Simulation summary

| compound | symmetry | functional | valence spin splitting [meV] | valence spin splitting coefficient α [eV Å] | conduction spin splitting [meV] | conduction spin splitting coefficient α [eV Å] |
|---|---|---|---|---|---|---|
| CdVO3Cl | Pnma, No. 62 | r²SCAN + spin-orbit coupling | 0.00 | 0.00 | 0.00 | 0.00 |
| Y2Sc4C3S3 | C2/c | r²SCAN + spin-orbit coupling | 0.00 | 0.00 | 0.00 | 0.00 |